| Formula | Space group | System | Theory | out-of-plane strain normal to (0001) [%] |
|---|---|---|---|---|
| hexagonal SrAu2 intermetallic | P6/mmm | (0001) in-plane biaxial strain of -0.5% | PBE | 0.602 |